Computed values

Mg3N2 (space group Ia-3), V on Mg's site | r2SCAN with HSE06 band edges (remark: further charges may be stable) | classical barrier ΔEb for non-radiative hole capture in the +2 charge state 0.15 eV
film of zinc aluminum telluride (100) [I-4] on lead selenide (100) [Fm-3m] | r2SCAN+rVV10 with HSE06 band edges (remark: this method missed its lab check) | conduction band lineup (ZnAl2Te4 measured from PbSe) 0.27 eV
NbIr3/Cd2SeTe(001) Schottky junction | r2SCAN with HSE06 band edges (remark: this method failed its lab check) | n-type Schottky barrier height 0.04 eV | p-type Schottky barrier height 1.06 eV
RhMn2Cr (space group P4/mmm, tetragonal) | r2SCAN + spin-orbit coupling | anisotropy constant K -0.87 MJ/m³ | magnetic anisotropy ΔE -0.10 meV per magnetic atom